DFT results

With scalar-relativistic r²SCAN, we obtain for an isolated pair of neutral Ag and La atoms (lowest electronic state found, relative to the separate atoms) (remark: not checked against measurements) an interaction energy (0.8 Å apart) of 706.6 eV, an interaction energy (0.9 Å apart) of 439.9 eV and an interaction energy (1 Å apart) of 271.9 eV.

Calculations on a neutral Al atom interacting with a neutral V atom in vacuum (lowest electronic state found, relative to the separate atoms) with scalar-relativistic ωB97M-V (remark: not checked against measurements) yield an interaction energy (0.45 Å apart) of 878.7 eV, an interaction energy (0.5 Å apart) of 647.7 eV, an interaction energy (0.6 Å apart) of 381.3 eV, an interaction energy (0.7 Å apart) of 244.8 eV, an interaction energy (0.8 Å apart) of 163.3 eV and an interaction energy (0.9 Å apart) of 106.4 eV.

With scalar-relativistic LDA, we obtain for a neutral Na atom interacting with a neutral Te atom in vacuum (lowest electronic state found, relative to the separate atoms) (remark: not checked against measurements) an interaction energy (0.25 Å apart) of 6272.3 eV, an interaction energy (0.3 Å apart) of 4159.3 eV, an interaction energy (0.35 Å apart) of 2901.0 eV, an interaction energy (0.45 Å apart) of 1487.0 eV, an interaction energy (0.5 Å apart) of 1094.2 eV and an interaction energy (0.6 Å apart) of 632.0 eV.

Calculations on an isolated pair of neutral Ni and Sn atoms (lowest electronic state found, relative to the separate atoms) with scalar-relativistic LDA (remark: not checked against measurements) yield an interaction energy (2.2 Å apart) of -4.070 eV.

With scalar-relativistic ωB97M-V, we obtain for a neutral Pd atom interacting with a neutral I atom in vacuum (lowest electronic state found, relative to the separate atoms) (remark: not checked against measurements) an interaction energy (1.4 Å apart) of 45.62 eV, an interaction energy (1.5 Å apart) of 28.69 eV, an interaction energy (1.6 Å apart) of 17.70 eV, an interaction energy (1.8 Å apart) of 5.820 eV, an interaction energy (2 Å apart) of 0.803 eV and an interaction energy (2.2 Å apart) of -1.180 eV.

With scalar-relativistic ωB97M-V, we obtain for a neutral Ba atom interacting with a neutral W atom in vacuum (lowest electronic state found, relative to the separate atoms) (remark: not checked against measurements; lacks spin-orbit coupling, which matters here) an interaction energy (2 Å apart) of 2.859 eV, an interaction energy (2.2 Å apart) of 0.701 eV, an interaction energy (2.4 Å apart) of -0.264 eV and an interaction energy (2.6 Å apart) of -0.587 eV.

With scalar-relativistic MP2, we obtain for a neutral H atom interacting with a neutral Zr atom in vacuum (lowest electronic state found, relative to the separate atoms) (remark: not checked against measurements) an interaction energy (0.6 Å apart) of 64.85 eV, an interaction energy (0.7 Å apart) of 38.53 eV, an interaction energy (0.8 Å apart) of 23.28 eV, an interaction energy (0.9 Å apart) of 14.07 eV, an interaction energy (1 Å apart) of 8.261 eV and an interaction energy (1.1 Å apart) of 4.478 eV.

Calculations on a neutral P atom interacting with a neutral Ta atom in vacuum (lowest electronic state found, relative to the separate atoms) with scalar-relativistic Hartree-Fock (remark: not checked against measurements) yield an interaction energy (0.25 Å apart) of 10188.7 eV, an interaction energy (0.3 Å apart) of 6475.0 eV, an interaction energy (0.35 Å apart) of 4331.3 eV, an interaction energy (0.4 Å apart) of 3009.9 eV, an interaction energy (0.45 Å apart) of 2139.6 eV and an interaction energy (0.5 Å apart) of 1540.0 eV.